Computed values

We ran LDA on Ni2CoCuIn2 (space group P3m1) (+3% biaxial strain in the (0001) plane) and found that its magnetic moment is 0.1 μB/atom.